Simulation summary

## aluminum phosphate [Fddd, #70]
r2SCAN+rVV10 results
calculated band-gap energy: 6.36 eV
experiment: AlPO4 (phase not stated): optical gap = 8.1 eV

## Ca2CuSnGeAs [P21/m, #11]
r2SCAN results
net magnetization: 0.00 μ_B/atom

## Y2CoSnO6 [Ibca, #73]
r2SCAN+U+rVV10 results
calculated density: 5.67 g/cm3
ΔE vs. competing phases: 109 meV per atom

## YAu3P2 [Cm, #8]
r2SCAN+rVV10 results
ΔEf: -0.54 eV per atom

## HfTi2O6 [P21/c]
r2SCAN results
calculated Eg (direct): 2.68 eV

## Cu3AlAs2 [Amm2]
r2SCAN+rVV10 results
cell volume per atom: 16.4 Å3/atom

## Fe9O14 [P21/c], double counting: following, bands: pbesol, kelvin: 600
PBEsol+DMFT at 600 K results
relative spectral weight of the magnetic ions at the poorer edge of that gap: 6 %

## GaRuNbO6 [P-1, #2]
r2SCAN results
calculated band-gap energy: 0.00 eV

## Cu2GeSb2S6 [Cm, #8], (001) surface plane
r2SCAN+rVV10 results
surface energy: 0.40 J/m2

## MgZr3N4 [I4/mmm, #139]
r2SCAN results
ΔEf: -1.80 eV per atom

## Ru2P3 [C2/m, #12]
r2SCAN+rVV10 results
cell volume per atom: 14.4 Å3/atom

## Sc2HfNbSi2 [P-4m2, #115]
r2SCAN results
bulk elastic modulus: 113 GPa